DFT results

Calculations on AlGaSbBi [I212121] with GGA-PBE yield a mean Al–neighbor distance (4 nearest neighbors) of 2.741 Å.
With GGA-PBE, we obtain for In2AlGa5O12 [P1] a mean Al–neighbor distance (4 nearest neighbors) of 1.952 Å.
With GGA-PBE, we obtain for Al3GaN4 [Pm] a mean Al–neighbor distance (4 nearest neighbors) of 1.908 Å.
With GGA-PBEsol, we obtain for Al2In3GaN6 [Cm] a mean Al–neighbor distance (4 nearest neighbors) of 1.916 Å and a mean In–neighbor distance (4 nearest neighbors) of 2.155 Å.
Calculations on AlIn3P2AsSb [Pmm2] with GGA-PBE yield a mean Al–neighbor distance (4 nearest neighbors) of 2.476 Å.
Calculations on AlGaN2 [Cm] with GGA-PBEsol yield a mean Al–neighbor distance (4 nearest neighbors) of 1.899 Å.
With GGA-PBEsol, we obtain for In2AlGaP2As2 [Fmm2] a mean Al–neighbor distance (4 nearest neighbors) of 2.430 Å.
Calculations on In3AlGa2P5As [P1] with GGA-PBE yield a mean Al–neighbor distance (4 nearest neighbors) of 2.411 Å.